Calculated properties

formula & symmetry & system & method & remark & surface formation energy [J/m^2] \\
\hline
PdNiGeSi & No. 31 & (100) facet, 10.0 Å film & PBE & - & 1.24 \\
ilmenite-type zinc metastannate & - & (0001) facet, 9.5 Å film & SevenNet-0 (machine-learned potential) & - & 0.32 \\
SrMg$_{2}$N$_{2}$ & No. 164 & (11-20) facet, 7.3 Å film & PBEsol & doubtful: it includes the strain energy of another functional's geometry & 1.54 \\
CoNiSi$_{4}$ & No. 123 & (101) facet, 12.3 Å film & MACE-MPA-0 (machine-learned potential) & - & 1.34 \\
In$_{4}$NPAs$_{2}$ & No. 160 & (11-20) facet, 4.1 Å film & r2SCAN & doubtful: it includes the strain energy of another functional's geometry & 0.38 \\
β-molybdenum disilicide & No. 180 & (0001) facet, 8.8 Å film & PBE & - & 2.02 \\
zinc blende aluminum phosphide & - & (110) facet, 9.7 Å film & PBE & doubtful: it includes the strain energy of another functional's geometry & 0.90 \\
thortveitite-type cadmium pyrovanadate & - & (110) facet, 16.3 Å film & PBE & doubtful: it includes the strain energy of another functional's geometry & 0.31 \\
TaNi$_{2}$ & No. 139 & (001) facet, 7.8 Å film & PET-OMat-S (machine-learned potential) & - & 2.40 \\
CaC2-type barium peroxide & - & (001) facet, 6.8 Å film & optB86b-vdW & doubtful: it includes the strain energy of another functional's geometry & 0.46 \\
Hg$_{5}$S$_{4}$Se & No. 119 & (100) facet, 6.3 Å film & PBEsol & - & 0.26 \\
HZO & No. 88 & (110) facet, 5.4 Å film & LDA & doubtful: it includes the strain energy of another functional's geometry & 2.10 \\
TiNbRu$_{2}$ & No. 123 & (110) facet, 4.3 Å film & PBEsol & - & 2.43 \\
HfTa$_{2}$Si$_{6}$ & No. 21 & (001) facet, 13.3 Å film & PBE & doubtful: it includes the strain energy of another functional's geometry & 2.33 \\
CsKPtCl$_{3}$Br$_{3}$ & No. 160 & (11-20) facet, 3.7 Å film & PBE & - & 0.09 \\
Ti$_{2}$GaAl & No. 47 & (110) facet, 9.3 Å film & PBE & - & 1.62 \\